First-principles data

formula  symmetry  case  functional  remark  result
BaNiO2  -  (100) film, about 14 Å thick, with S for the outermost O  DFT (PBEsol)  -  mean nearest-neighbour distance 2.099 angstrom; out-of-plane distance between the outermost atoms 14.52 angstrom; substituent–host NN distance in the slab 2.116 angstrom
tetragonal Ta$_{5}$Pd  P4/mmm, no. 123  (110) slab, 9.3 Å slab  r2SCAN meta-GGA  -  mean nearest-neighbour distance 2.728 angstrom; geometric slab thickness excluding atomic radii 6.899 angstrom; minimum distance between any two atoms 2.686 angstrom
Y$_{2}$Pd$_{2}$In  -  (100) film, around 8 angstroms thick, outermost palladium swapped out for copper  DFT (PBEsol)  -  mean nearest-neighbour distance 2.733 angstrom; out-of-plane distance between the outermost atoms 6.119 angstrom; substituent–host NN distance in the slab 2.621 angstrom
cubic CoPTe  P2$_{1}$3, no. 198  (001) slab, 11.5 Å slab  r2SCAN meta-GGA  -  mean nearest-neighbour distance 2.315 angstrom; geometric slab thickness excluding atomic radii 10.36 angstrom; minimum distance between any two atoms 2.151 angstrom
VNi2Al  Fm-3m  (110) surface, 8.1 Å film  r2SCAN meta-GGA  -  mean nearest-neighbour distance 2.390 angstrom; geometric slab thickness excluding atomic radii 6.286 angstrom; minimum distance between any two atoms 2.368 angstrom
tetragonal Sr$_{2}$YCu$_{3}$O$_{6}$  P4/mmm, no. 123  (101) slab, 7.1 Å slab  r2SCAN meta-GGA  -  mean nearest-neighbour distance 1.992 angstrom; geometric slab thickness excluding atomic radii 5.894 angstrom; minimum distance between any two atoms 1.771 angstrom
ZrS  -  (100) film, about 9 Å thick, with Te for the outermost S  DFT (PBEsol)  -  mean nearest-neighbour distance 2.581 angstrom; out-of-plane distance between the outermost atoms 8.523 angstrom; substituent–host NN distance in the slab 2.828 angstrom
Ta5Nb3  P4/mmm  (110) surface, 9.3 Å film  r2SCAN meta-GGA  -  mean nearest-neighbour distance 2.750 angstrom; geometric slab thickness excluding atomic radii 6.909 angstrom; minimum distance between any two atoms 2.717 angstrom
Ru2Co2NiAl5  Amm2  (010) surface, 8.1 Å film  r2SCAN meta-GGA  -  mean nearest-neighbour distance 2.490 angstrom; geometric slab thickness excluding atomic radii 6.284 angstrom; minimum distance between any two atoms 2.434 angstrom
pyrite-type PbO$_{2}$  -  (110) slab, 5.7 Å slab  DFT (PBEsol)  -  mean nearest-neighbour distance 2.128 angstrom; geometric slab thickness excluding atomic radii 4.407 angstrom; minimum distance between any two atoms 2.103 angstrom
orthorhombic AuCu$_{2}$Zn  Pmm2, no. 25  (110) slab, 4.3 Å slab  r2SCAN meta-GGA  -  mean nearest-neighbour distance 2.519 angstrom; geometric slab thickness excluding atomic radii 2.442 angstrom; minimum distance between any two atoms 2.435 angstrom
tetragonal MgScZr  I4mm, no. 107  (110) slab, 11.3 Å slab  r2SCAN meta-GGA  -  mean nearest-neighbour distance 3.060 angstrom; geometric slab thickness excluding atomic radii 9.201 angstrom; minimum distance between any two atoms 2.984 angstrom
CoV  Pm-3m  (110) surface, 8.1 Å film  r2SCAN meta-GGA  doubtful  mean nearest-neighbour distance 2.439 angstrom; geometric slab thickness excluding atomic radii 6.194 angstrom; minimum distance between any two atoms 2.402 angstrom
BaNiGe  P4/nmm  (100) surface, 10.3 Å film  r2SCAN meta-GGA  -  mean nearest-neighbour distance 2.601 angstrom; geometric slab thickness excluding atomic radii 8.675 angstrom; minimum distance between any two atoms 2.282 angstrom
NbAuAl  I4mm  (110) surface, 8.4 Å film  r2SCAN meta-GGA  -  mean nearest-neighbour distance 2.655 angstrom; geometric slab thickness excluding atomic radii 6.510 angstrom; minimum distance between any two atoms 2.580 angstrom
PbSn5Se6  C2/m  (010) surface, 19.0 Å film  r2SCAN meta-GGA  -  mean nearest-neighbour distance 2.865 angstrom; geometric slab thickness excluding atomic radii 17.10 angstrom; minimum distance between any two atoms 2.757 angstrom